B1 magnesia, Zr_Mg center, defect charge +2, concentration 1e20 cm⁻³, carrier-phonon scattering not included / HSE06 (partly with r²SCAN force constants) + T-matrix and Boltzmann transport (remark: the same calculation in r2SCAN missed its lab check on dopants that give free carriers; the defect's scattering is probably a little low) / phononic thermal conductivity kph at 200 K: 58.5 W/m·K / phononic thermal conductivity kph at 400 K: 30.8 W/m·K / phononic thermal conductivity kph at 600 K: 20.6 W/m·K
α-aluminum oxide, Si_Al-H_i complex, lowest formation energy configuration for each q / r2SCAN (remark: the pair may not be bound; not checked against measurements) / Ω_rel for q = +2 with EF at the valence-band maximum: 1.7 Å3 / ΔV_rel (q = +2, EF = EC): 17.6 Å3 / gradient of formation energy against tensile biaxial strain, (001) plane, charge +2, p-type limit (EF at VBM): 143 meV/% / strain derivative of the defect formation energy for uniaxial stress along [100] (tensile strain positive), charge state +2, EF at the VBM, minimum over defect orientations: 21 meV/% / max. dE_f/dε over orientations (uniaxial stress ∥ [100], tensile ε > 0, q = +2, EF = E_VBM): 69 meV/%
YAG (Y3Al5O12) [Ia-3d], C on Al's site, on the 24d site with 4 O neighbours at a mean 1.77 Å / HSE06 (remark: a further charge may be stable; this method missed its lab check) / most positive stable charge: 1 e / q_min (lowest stable charge state): -1 e
(CH3)3CNH2 adsorbed on Si-terminated Mo5Si3(110) / r²SCAN+rVV10//rev-vdW-DF2 (remark: the same calculation in rev-vdW-DF2 missed its lab check on binding energies) / harmonic-oscillator adsorption free energy at 10 Pa, 200 °C: 0.22 eV / harmonic-oscillator adsorption free energy at 10 Pa, 300 °C: 0.49 eV / harmonic-oscillator adsorption free energy at 10 Pa, 400 °C: 0.75 eV
defect-pyrochlore CdTiO3, stress-free / HSE06 on r²SCAN+rVV10 geometries (remark: not checked against measurements; the defect-pyrochlore cell is probably only metastable; the defect-pyrochlore cell's phonons weren't tested) / energy relative to perovskite: 1454.6 meV per formula unit
niobium metal [Im-3m, No. 229], Ta solute–vacancy exchange jump into a neighboring Nb site, migration path of 2.86 Å, initial-to-final site vector (0.5, 0.5, 0.5) in crystal coordinates / r²SCAN + a wind-force scattering model (remark: this method missed its lab check; its sign is often wrong in transition metals) / electron-wind parameter K = ρZ_wind for I ∥ jump vector, counted negative when the wind drives the atom along the electron flow: 103 micro-ohm cm
aqueous cleavage of the Si-N bond of Si(OSi(OH)3)(OH)2-NHSiH3 (a cluster model of nitride with silica on it) by OH⁻, microsolvated by 3 extra waters, 1 mol/L etchant, associative route / ωB97M-V/C-PCM//B3LYP-D4 (remark: this method missed its lab check) / ΔG of the reactant complex vs. separated reactants (25 °C): -34.0 kJ/mol / free energy of TS1 (Si–O formation with H transfer) relative to the isolated reactants at 25 °C: 12.5 kJ/mol / ΔG(INT1, adduct) at 25 °C relative to separated reactants: -6.4 kJ/mol / free energy of the hydrogen-transfer transition state TS2 with respect to the isolated reactants at 25 °C: 21.1 kJ/mol / ΔG(separated reactants → adduct Int2) at 25 °C: -0.5 kJ/mol / relative Gibbs energy of the post-reaction complex (25 °C, separated reactants as zero): -53.9 kJ/mol
elementary step CH2OH* + * → CH2* + OH* on Rh(211) / harmonic transition-state theory on RPBE//rev-vdW-DF2 / log10 of the forward rate constant in s⁻¹ at 200 °C: 6.9 / log10 of the forward rate constant in s⁻¹ at 300 °C: 8.1 / log10 of the forward rate constant in s⁻¹ at 400 °C: 9.0 / log₁₀(k_−1/s⁻¹), reverse step, per site with θ = 1 for each reacting adsorbate, T = 300 °C: 1.2
HfO2 glass, reaction Hf-O + CH3OH → Hf-OCH3 + H-O of one molecule with one Hf-O bond, attack at the Hf of one HfO6 unit, on a typical 2.12 Å bond whose leaving O is shared by 4 Hf at 89°, 102° and 137° to it / r²SCAN+rVV10 (remark: a learned potential made the glass; other bonds change too; the molecule falls apart with no barrier) / ΔE_ZPE for the reaction (starting from the free gas and the empty glass): 0.20 eV
gas-phase dissociative electron attachment e⁻ + TiCp(OMe)3 → TiCp(OMe)2⁻ + OCH3 / r²SCAN-D4//ωB97X-D3(BJ) (remark: not checked against measurements; a ground state's spin is unsure) / thermochemical threshold at 0 K: 3.73 eV
ZrO2 + 6.25 at.% Ge (cation basis), orthorhombic Pbca, antipolar, lattice-matched to the polar phase's (111) plane under +1% biaxial strain, own minimum-energy orientation, cation disorder from a single Zr30Ge2O64 SQS / HSE06 on r²SCAN+rVV10 geometries (remark: not checked against measurements) / energy above the polar Pca2_1 film: 45.6 meV per formula unit
reaction WBr5(g) + SiH4(g) → W(SiH3)Br4(g) + HBr(g) / ωB97X-D3(BJ) / change in entropy from reactants to products at 298 K and 1 bar: 13.0 J/(mol K) / ZPE contribution to the enthalpy of reaction: -1.7 kJ/mol
underdense amorphous InGaZnO4 of density 5.53 g/cm³, In atom (bonded to 5 O at 2.10 to 2.27 Å), pristine, quenched model 4 / r2SCAN (remark: such values missed their lab check, which had only other elements; a learned potential made the glass) / nuclear quadrupole interaction constant C_Q(¹¹⁵In): 255 MHz / asymmetry parameter η of the electric field gradient tensor: 0.56
the reaction Ru(C2H5)Cp(CO)2* → Ru(cyclo[CCHCHCHCH])(C2H5)(CO)2* + H* on Ru(0001) precovered with 1.9 (Cp) per nm², 1.59 nm² cell / RPBE//rev-vdW-DF2 (remark: the reactant is unbound in this method, so this means little) / activation energy from the adsorbed reactant: 0.57 eV
gaseous WCp, name: (cyclopentadienyl)tungsten / PBE0-D3(BJ)//ωB97X-D3(BJ) (remark: not checked against measurements; a ground state's spin is unsure; a structure keeps a stray imaginary mode) / IP_vert: 6.18 eV / EA_vert: 0.64 eV / EA (adiabatic): 0.68 eV
bare CoSi2(111), ending in a Si-Co-Si trilayer, Si atom (in SiH3; bonded to 3 H, and to Co and Si of the surface) of reacted SiH3Cl (split into SiH3 (on Co and Si) and Cl (on Co and Si)), coverage 0.91 per nm² / RPBE ΔSCF on r²SCAN+rVV10 geometries (remark: its lab check passed, but had no case like this; other products may be lower) / Si 2p3/2 binding energy (referenced to the Fermi level, calibrated to one measured line): 99.97 eV / Si 2p3/2 core-level shift with respect to the substrate line: 0.47 eV
wurtzite GaN with 16.7% Lu on the cation sublattice, (0001) film, -2% epitaxial strain, one Ga40Lu8N48 SQS supercell / LDA (remark: not checked against measurements) / a-axis lattice parameter: 3.173 Å / unit-cell edge c: 5.272 Å
Ni(CH3N(CH2)CH2CH(CH3)O) adsorbed on Ni-terminated δ-Ni2Si(100) (axes b < a < c) / rev-vdW-DF2 / longest C-N bond length in the adsorbate: 1.48 Å / d_max(C-C) within the adsorbate: 1.53 Å / d(C–O) in the adsorbate: 1.43 Å
amorphous Si40O40N18C10H14 cell representing SiOCN with 11 at.% H, one He atom, static geometry at the minimum-energy site of one simulation cell, centre 3.01 Å from the closest atom of the guest-free glass, closest contact He···H = 3.01 Å / r²SCAN+rVV10 (remark: the glass is a bond-switching model) / He Bader charge: -0.01 e / largest atomic displacement u_max (glass atoms only): 0.01 Å / host strain energy: 0.00 eV
AlMe3 adsorbed on Mo(110), with half a layer of O in threefold hollows (2×1), adsorbed without dissociation, 0.89/nm² / r²SCAN+rVV10 (remark: at best metastable, as a reacted form is lower in r2SCAN+rVV10) / substrate deformation energy E_def,sub: 0.52 eV / adsorbate deformation energy: 1.43 eV / interaction energy of the strained adsorbate and surface in the distortion/interaction analysis: -3.45 eV / E_ads,nl (nonlocal dispersion part of the adsorption energy): -0.51 eV
RhSi [Pnma], (101) surface, outer planes as cut: Si/Si/Si/Rh2 at depths of 0.0/1.1/1.6/1.8 Å, axes: 5.6 × 3.1 × 6.4 Å / RPBE//rev-vdW-DF2 (remark: not checked against measurements) / γ_surf (at mid-range chemical potentials): 2.0 J/m²
a parallel bilayer of WS2 in AbA BcB stacking, under a vertical pressure of 4 GPa, sites lettered from the bottom, anions in capitals / LDA (remark: not checked against measurements) / energy of the valence band top measured from the vacuum level above: -5.263 eV / conduction band edge Ec relative to the vacuum level on the upper side: -4.223 eV
β-Si3N4(0001) termination carrying 6.0 NH2 + 6.0 NH per nm², C atom (in C8H24N4Ta; bonded to 3 H and N; one of 8 alike) of the adsorbed product of the step N-H* + Ta(NMe2)5 → N-Ta(NMe2)4* + HNMe2, adsorption density 0.67 nm⁻² / r²SCAN on r²SCAN+rVV10 geometries (remark: the product may have lower forms) / ground-state Bader charge of C: 0.40 e / final-state partial charge on C from Bader analysis, including the charge of the core hole: -0.77 e / adsorbate's uptake of Bader electrons in response to core ionisation (overstates the charge transfer): 0.12 / max–min spread in initial-state C 1s chemical shifts among like atoms: 0.50 eV
the gas-phase oxidative addition MoCp(CO)(NO) + CH3OH → MoH(CH3O)Cp(CO)(NO) / r²SCAN-D4//ωB97X-D3(BJ) (ωB97X-V for some structures) (remark: the same calculation in ωB97M-V missed its lab check on activation energies) / ΔH‡ (298 K, singlet path, vs. separated reactants): -35.7 kJ/mol